{"compound": "tetragonal tantalum borate", "space_group": "I4_1/a", "method": "PBE0", "computed band gap [eV]": 5.53}